Calculated properties

Calculations on the (201) TmVO3 surface (Pnma) with r2SCAN meta-GGA (remark: may be polar) yield a γ_surf of 1.7 J/m^2.

With r²SCAN+rVV10, we obtain for the (11-20) Mg3In2S6 surface (R3) a γ_surf of 0.6 J/m^2.

Calculations on the (01-14) Bi4Al2S9 surface (P-3c1) with r²SCAN+rVV10 yield a γ_surf of 0.5 J/m^2.

With r²SCAN+rVV10, we obtain for the (11-22) surface of Ra3Sr3Sb2N2 (P63/mmc) a γ_surf of 0.7 J/m^2.